Calculated properties

Compound; Case; Functional; Remark; Result
GaN(0001):F (3 F per 4 top Ga); etch step *GaF2 + HF(g) → *GaF2-F + H (on 1 N) (HF splitting its H-F bond), lateral cell area of 1.05 nm²; r2SCAN+rVV10; "not checked against measurements; the polar slab has an unscreened field"; "ΔE‡ relative to the adsorbed state 1.45 eV; TS energy relative to separated reactants 0.16 eV"
OH-functionalized silicon (111) with a single Si-OH bond at each outermost atom; etch step (*Si)3Si(OH) + HF(g) + HF(g) → (*Si)2SiF(OH) + *SiH + HF(g) (HF breaking the Si-Si back bond, with a second HF as the proton's relay), periodic slab with a lateral area of 1.15 nm²; RPBE//r2SCAN+rVV10; r2SCAN+rVV10 missed its lab check on barriers; "intrinsic activation barrier (referenced to the adsorbed reactants) 2.06 eV; barrier height relative to the separated reactants 1.23 eV; backward barrier from the surface-bound products 1.39 eV"
clean rutile GeO₂(110) surface; "etch step *GeBr2 + HBr(g) → *GeBr2-Br + H (on 1 O) (HBr splitting its H-Br bond; once the site has reacted with 2 HBr), periodic slab with a lateral area of 1.07 nm²"; RPBE//r2SCAN+rVV10; "not checked against measurements; sensitive to the slab's thickness"; "intrinsic activation barrier (referenced to the adsorbed reactants) 0.85 eV; barrier height relative to the separated reactants 0.92 eV; effective barrier (largest energy rise from an earlier to a later state along the pathway) 0.92 eV"
otherwise H-terminated Si(110); "reaction SnCl3* + H* → SnCl2* + HCl(g) (elimination from an adsorbed fragment; the group's Cl leaves with the other site's H, and its Sn atom bonds to that site) at two bonded surface atoms (Ge-SnCl3 and Ge-H), periodic cell with a 1.25 nm² cross section"; HSE06-D3(BJ)//r2SCAN+rVV10 with a CCSD(T) cluster correction; "not checked against measurements; no saddle was found"; "activation energy 2.15 eV; overall kinetic barrier (largest E_later − E_earlier over all pairs of states, counting desorption) 2.15 eV"